DFT results

LuSbO4 (space group P2/c); HSE06 hybrid DFT (remark: without LO-TO splitting); ω_max(Γ): 767 cm-1
Li2TlPBr6 (space group R-3, No. 148); r2SCAN meta-GGA (remark: without LO-TO splitting); ω_max(Γ): 327 cm-1
HfNb2TaC4 (space group Pmmm); PET-MAD-S 1.6 (machine-learned potential) (remark: without LO-TO splitting); ω_max(Γ): 640 cm-1
Sr2MnTeO6 (space group Fm-3m); GGA-PBEsol (remark: not the ground state; doubtful: the k-mesh, or the interpolation on it, may be too coarse; without LO-TO splitting); ω_max(Γ): 610 cm-1
tantalum nitride (TaN) (space group P-62m, No. 189), +1.6% (0001) biaxial strain; GGA-PBEsol (remark: without LO-TO splitting); ω_max(Γ): 666 cm-1
TiCoZn intermetallic (space group Cmcm, No. 63), lattice parameters set to ZrCoZn values; GGA-PBEsol (remark: without LO-TO splitting); ω_max(Γ): 250 cm-1
strontium nickel silicide (SrNi2Si) (space group R-3m, No. 166); PET-OMat-S (machine-learned potential) (remark: without LO-TO splitting); ω_max(Γ): 358 cm-1
tetrataenite (NiFe), +1.5% (110) biaxial strain, out-of-plane dimension fixed; SevenNet-l3i5 (machine-learned potential) (remark: without LO-TO splitting); ω_max(Γ): 211 cm-1
MgZn2S2Se (space group I-4m2); PET-MAD-S 1.6 (machine-learned potential) (remark: without LO-TO splitting); ω_max(Γ): 366 cm-1
AgGa3As2Te2 (space group P-4m2, No. 115); PET-MAD-S 1.6 (machine-learned potential) (remark: without LO-TO splitting); ω_max(Γ): 254 cm-1
LaYInGa intermetallic (space group P4mm, No. 99); MACE-MPA-0 (machine-learned potential) (remark: without LO-TO splitting); ω_max(Γ): 127 cm-1
barium scandium iron oxide (Ba2ScFeO6) (space group Fm-3m, No. 225); GGA-PBEsol (remark: not the ground state; without LO-TO splitting); ω_max(Γ): 710 cm-1
Sn2PdTeS4Se (space group P1); rVV10 (remark: without LO-TO splitting); ω_max(Γ): 284 cm-1
Mg4STe3 (space group R3m, No. 160); GGA-PBEsol (remark: without LO-TO splitting); ω_max(Γ): 358 cm-1
Hf2In2N (space group R-3m); PET-OMAD-S (machine-learned potential) (remark: without LO-TO splitting); ω_max(Γ): 513 cm-1
Mo2O3 (space group R-3c); PET-MAD-S 1.6 (machine-learned potential) (remark: without LO-TO splitting); ω_max(Γ): 661 cm-1